Computed values

## Ru₂NiAl₃ (Cmmm)
PBEsol results
remark: doubtful
near-Fermi-level density of states (DOS, window half-width ≈ 0.2 eV): 0.264 states/eV per atom

## bcc iron, (111) surface, 8.9 Å film
AM05 results
near-Fermi-level density of states (DOS, window half-width ≈ 0.2 eV): 1.248 states/eV per atom
spin polarization ratio near the Fermi energy: 10.52 %
largest local spin magnetic moment μ_spin: 2.907 Bohr magnetons